First-principles data

Within LDA, BaTaNbO₆ [Cm] (+1.5% uniaxial strain along [001], other dimensions held) is found to have a ΔE vs. the undeformed cell of 1.633 meV per atom and an applied uniaxial stress (σ > 0 for tension) of 2.227 GPa.
Mg₆SSe₂Te₃ [Pm] (+2.4% biaxial strain in the (100) plane) was studied in PET-OMAD-S (machine-learned potential), where its ΔE vs. the undeformed cell equals 5.950 meV per atom and its average in-plane stress (σxx + σyy)/2 (tensile > 0) equals 1.381 GPa.
Within optB88-vdW, 2H-tungsten diselenide (+4.5% biaxial strain in the (0001) plane) is found to have a ΔE vs. the undeformed cell of 53.11 meV per atom and an average in-plane stress (σxx + σyy)/2 (tensile > 0) of 8.234 GPa.
Within r2SCAN+D3(BJ), In₂SeS [Cm] (+1% uniaxial strain along [010]) is found to have a ΔE vs. the undeformed cell of 0.433 meV per atom and an applied uniaxial stress (σ > 0 for tension) of 0.552 GPa.
AgZn₂GaSe₄ [I4̄2m] (+2.4% uniaxial strain along [110]) was studied in PBEsol, where its ΔE vs. the undeformed cell equals 2.727 meV per atom and its applied uniaxial stress (σ > 0 for tension) equals 1.560 GPa.
antifluorite magnesium silicide (+2% biaxial strain in the (111) plane) was studied in r2SCAN, where its ΔE vs. the undeformed cell equals 7.123 meV per atom and its average in-plane stress (σxx + σyy)/2 (tensile > 0) equals 2.604 GPa.
HfSn₃SSe₇ [P3m1] (+1.2% biaxial strain in the (0001) plane) was studied in r2SCAN+D3(BJ), where its ΔE vs. the undeformed cell equals 3.144 meV per atom and its average in-plane stress (σxx + σyy)/2 (tensile > 0) equals 1.599 GPa.
Within SCAN+rVV10, TiSiC₂ [P4̄m2] (+2.4% uniaxial strain along [100], other dimensions held) is found to have a ΔE vs. the undeformed cell of 7.173 meV per atom and an applied uniaxial stress (σ > 0 for tension) of 8.324 GPa.
Within PET-MAD-S 1.6 (machine-learned potential), MoNi [Pmma] (+4.5% shear strain between [001] and [100]) is found to have a ΔE vs. the undeformed cell of 8.471 meV per atom and a shear stress component of 4.705 GPa.
Within PET-MAD-S 1.6 (machine-learned potential), FeSi-type ruthenium monosilicide [P2₁3] (-0.5% uniaxial strain along [110]) is found to have a ΔE vs. the undeformed cell of 0.220 meV per atom and an applied uniaxial stress (σ > 0 for tension) of -1.095 GPa.
Within r2SCAN+rVV10, 2H-tin disulfide (+1.6% biaxial strain in the (10-10) plane) is found to have a ΔE vs. the undeformed cell of 2.813 meV per atom and an average in-plane stress (σxx + σyy)/2 (tensile > 0) of 1.250 GPa.
Mg₃Te₂S [Cc] (-1.5% biaxial strain in the (001) plane) was studied in PBEsol, where its ΔE vs. the undeformed cell equals 3.045 meV per atom and its average in-plane stress (σxx + σyy)/2 (tensile > 0) equals -1.125 GPa.
α-silicon nitride (+1.5% biaxial strain in the (11-20) plane) was studied in PBEsol, where its ΔE vs. the undeformed cell equals 6.651 meV per atom and its average in-plane stress (σxx + σyy)/2 (tensile > 0) equals 6.690 GPa.
pyrochlore lutetium titanate [Fd3̄m] (+1% biaxial strain in the (001) plane) was studied in PET-OMat-S (machine-learned potential), where its ΔE vs. the undeformed cell equals 2.765 meV per atom and its average in-plane stress (σxx + σyy)/2 (tensile > 0) equals 3.808 GPa.
rock salt lead selenide [Fm3̄m] (+1.8% shear strain between [001] and [110]) was studied in GFN1-xTB (tight binding), where its ΔE vs. the undeformed cell equals 0.478 meV per atom and its shear stress component equals 0.333 GPa.
wurtzite boron nitride (-0.5% biaxial strain in the (11-20) plane) was studied in r2SCAN+D3(BJ), where its ΔE vs. the undeformed cell equals 1.109 meV per atom and its average in-plane stress (σxx + σyy)/2 (tensile > 0) equals -5.462 GPa.
BeZn3S2Se2 [Cmm2] (+1% biaxial strain in the (001) plane) was studied in PET-OMat-S (machine-learned potential), where its ΔE vs. the undeformed cell equals 1.193 meV per atom and its average in-plane stress (σxx + σyy)/2 (tensile > 0) equals 0.931 GPa.
ZrNi₅ [Cmmm] (+1.6% uniaxial strain along [010], other dimensions held) was studied in PET-OMAD-S (machine-learned potential), where its ΔE vs. the undeformed cell equals 2.429 meV per atom and its applied uniaxial stress (σ > 0 for tension) equals 4.032 GPa.
Within PBEsol, orthorhombic BaSi2 [Pnma] (-0.8% biaxial strain in the (010) plane) is found to have a ΔE vs. the undeformed cell of 0.734 meV per atom and an average in-plane stress (σxx + σyy)/2 (tensile > 0) of -0.540 GPa.
BaIrRhO₆ [P312] (+0.5% uniaxial strain along [0001]) was studied in SevenNet-0 (machine-learned potential), where its ΔE vs. the undeformed cell equals 0.071 meV per atom and its applied uniaxial stress (σ > 0 for tension) equals 0.308 GPa.
B4 magnesium selenide (+3.6% biaxial strain in the (11-20) plane) was studied in PBEsol, where its ΔE vs. the undeformed cell equals 14.25 meV per atom and its average in-plane stress (σxx + σyy)/2 (tensile > 0) equals 2.530 GPa.
Nb₂AsP [Pc] (+3.6% shear strain between [100] and [010]) was studied in B3LYP, where its ΔE vs. the undeformed cell equals 6.018 meV per atom and its shear stress component equals 3.101 GPa.
Within r2SCAN, Al2PAs [P-4m2] (-2.4% uniaxial strain along [001]) is found to have a ΔE vs. the undeformed cell of 3.322 meV per atom and an applied uniaxial stress (σ > 0 for tension) of -1.987 GPa.
SnSi7 [I-42m] (-3% biaxial strain in the (001) plane) was studied in MACE-MPA-0 (machine-learned potential), where its ΔE vs. the undeformed cell equals 14.62 meV per atom and its average in-plane stress (σxx + σyy)/2 (tensile > 0) equals -3.450 GPa.
alpha-germanium selenide (-0.5% uniaxial strain along [010]) was studied in r2SCAN+rVV10, where its ΔE vs. the undeformed cell equals 0.118 meV per atom and its applied uniaxial stress (σ > 0 for tension) equals -0.306 GPa.
Within r2SCAN, FrCsPb₂F₆ [Fm3̄m] (-1.6% biaxial strain in the (111) plane) is found to have a ΔE vs. the undeformed cell of 1.835 meV per atom and an average in-plane stress (σxx + σyy)/2 (tensile > 0) of -0.804 GPa.
Hf2SnS4Se2 [P-3m1] (+1.8% shear strain between [0001] and [1-100]) was studied in SCAN+rVV10, where its ΔE vs. the undeformed cell equals 0.133 meV per atom and its shear stress component equals 0.114 GPa.
B₂PAs [I4̄2d] (-4.5% uniaxial strain along [110]) was studied in PBEsol, where its ΔE vs. the undeformed cell equals 29.62 meV per atom and its applied uniaxial stress (σ > 0 for tension) equals -17.46 GPa.
Ag₂ZnPbS₄ [I4̄] (-1.5% biaxial strain in the (001) plane) was studied in r2SCAN+rVV10, where its ΔE vs. the undeformed cell equals 1.492 meV per atom and its average in-plane stress (σxx + σyy)/2 (tensile > 0) equals -0.691 GPa.
Within r2SCAN, wolframite indium tantalate [P2/c] (-0.5% uniaxial strain along [010]) is found to have a ΔE vs. the undeformed cell of 0.160 meV per atom and an applied uniaxial stress (σ > 0 for tension) of -0.852 GPa.
Within SevenNet-l3i5 (machine-learned potential), Mg₂GaSi [Amm2] (-2.25% uniaxial strain along [100]) is found to have a ΔE vs. the undeformed cell of 1.689 meV per atom and an applied uniaxial stress (σ > 0 for tension) of -1.207 GPa.
Ag₂ScBO₄ [I4̄] (+2.4% shear strain between [100] and [001]) was studied in PBEsol, where its ΔE vs. the undeformed cell equals 0.127 meV per atom and its shear stress component equals 0.199 GPa.